First-principles data

We ran DFT (r2SCAN) on Si on the Sn site in IrSn in P-3m1 (substitution level 1/18) and found that its density of states within about 0.4 eV of the Fermi level is 0.367 states/eV per atom.

When Li substituting for Al in Ti2AlC MAX phase in P63/mmc (1 in 8) is calculated with r2SCAN+rVV10, the density of states within about 0.4 eV of the Fermi level is 0.465 states/eV per atom.